Computed values

Q: What does r2SCAN give for a (110)-oriented film of Zr₃RuO (thickness ≈ 9 Å, indices referred to the ordered cell, Hf substituted for the outermost Zr)?
A: The density of electronic states g(E) within roughly 0.2 eV on either side of the Fermi level is 0.774 states/eV per atom.